First-principles data

- α-cristobalite SiO₂(101) slab bearing 4.9 single silanols (≡Si-OH) per square nanometer of surface, band of the Si-O stretch of OH bonded to Si (mixed with the motion of the slab's own bonds; the lower in wavenumber of 2 such; 3 modes per cell) at the reacting site after the step O-SiMe3* + MoO2Cl2 → O-MoO2Cl* + SiMe3Cl (earlier: SiMe3(NMe2) binds at O-H and loses NMe2 as HNMe2), in-plane cell area of 1.6 nm²: PBEsol (remark: the product may have lower forms) mean length of the stretching bonds 1.638 Å